{"formula": "InNbTaC(11-20)", "sg": "#187", "case": "7.9 Å thick", "xc": "r²SCAN", "surface energy [J/m2]": 2.4}
{"formula": "InGa3N4", "sg": "I-42m", "case": "(100) surface, 9.3 Å film", "xc": "MACE-MPA-0 (machine-learned potential)", "surface energy [J/m2]": 2.0}